DFT results

formula	symmetry	system	method	electron affinity [eV]
tetragonal Rb5H4Cl	I4/mmm	(001) slab, 12.4 Å thin film	PBE+D3(BJ)	0.78
trigonal InAlSb2	P3m1	(11-20) slab, 9.1 Å thin film	PBEsol	3.93